Calculated properties

Sn2GeSi5 [Cm, #8], +2% uniaxial strain along [100]; GFN1-xTB (tight binding); strain energy: 2.469 meV per atom; tension-positive uniaxial stress: 1.645 GPa
La2Ni2In [P4/mbm], +3.38% shear strain between [100] and [001]; MACE-MPA-0 (machine-learned potential); strain energy: 2.810 meV per atom; shear stress: 1.169 GPa
L11 CuNi, -3.6% biaxial strain in the (0001) plane; MACE-MPA-0 (machine-learned potential); strain energy: 39.74 meV per atom; mean biaxial stress (tension positive): -17.23 GPa
Cd2SeTe [R3m, #160], +3% biaxial strain in the (0001) plane; PET-OMat-S (machine-learned potential); strain energy: 12.62 meV per atom; mean biaxial stress (tension positive): 1.974 GPa
Ni3PdGe4 [Pm, #6], -0.8% biaxial strain in the (010) plane; PET-OMat-S (machine-learned potential); strain energy: 0.544 meV per atom; mean biaxial stress (tension positive): -0.744 GPa
InScAl2N4 [P2/m, #10], +1.6% uniaxial strain along [001]; SevenNet-l3i5+D3(BJ) (machine-learned potential); strain energy: 2.712 meV per atom; tension-positive uniaxial stress: 5.374 GPa
face-centered cubic Cu, +1.5% biaxial strain in the (110) plane; PET-OMAD-S (machine-learned potential); strain energy: 4.037 meV per atom; mean biaxial stress (tension positive): 3.745 GPa
In2O3 [Pbcn, #60], -1.5% biaxial strain in the (100) plane, other dimensions held; PET-MAD-S 1.6 (machine-learned potential); strain energy: 7.427 meV per atom; mean biaxial stress (tension positive): -6.679 GPa